PBE0-D3(BJ)//ωB97X-D3(BJ) gives the gas-phase dissociative ionization e⁻ + Ru(CO)3(tBu-dad) → Ru(CO)3 + tBu-dad⁺ + 2 e⁻ (tBu-dad: 1,4-di-tert-butyl-1,4-diazabutadiene) (remark: not checked against measurements) a thermochemical threshold energy at 0 K of 10.87 eV.